r2SCAN run on Ti2CN (#141), B bound to the C vacancy (remark: not checked against measurements; the lone vacancy reconstructs, with one N atom moved from its own site to a site of C) finished: log₁₀(N_vac/N_host) for a trapped B fraction of 0.5 at T = 100 °C = -53.1, log₁₀(N_vac/N_host) for a trapped B fraction of 0.5 at T = 400 °C = -29.1, log₁₀(N_vac/N_host) for a trapped B fraction of 0.5 at T = 800 °C = -18.0